Simulation summary

Compound	Symmetry	Method	Remark	Mixing enthalpy with respect to P-4m2 CdCl2 and P-4m2 CdBr2 [meV/atom]
Br1 Cd1 Cl1	No. 25	r2SCAN	doubtful: it includes the strain energy of another functional's geometry	1.880